First-principles data

CoCu3Al5 [P2/m] was studied in SevenNet-0 (machine-learned potential), where its ΔEf equals 0.0 eV per atom. PdPtSbP [P3m1] was studied in DFT (PBEsol), where its ΔEf equals -0.3 eV per atom. orthorhombic LaYO3 (orthorhombic Pna2_1 symmetry before relaxation) was studied in LAK (remark: doubtful: it includes the strain energy of another functional's geometry), where its ΔEf equals -3.9 eV per atom. ScAlO3 [Cm] was studied in DFT (PBE) (remark: doubtful: it includes the strain energy of another functional's geometry), where its ΔEf equals -3.1 eV per atom. ZnZr2NiIn [Cmmm] was studied in DFT (PBE), where its ΔEf equals -0.4 eV per atom. ordered Zr0.5Hf0.5C [Pmmn] was studied in DFT (PBEsol), where its ΔEf equals -1.0 eV per atom. Within DFT (PBEsol), Pb4Cd2Se4TeS [Amm2] is found to have a ΔEf of -0.4 eV per atom. Within DFT (PBE), AgNbWO6 [R3] is found to have a ΔEf of -2.0 eV per atom.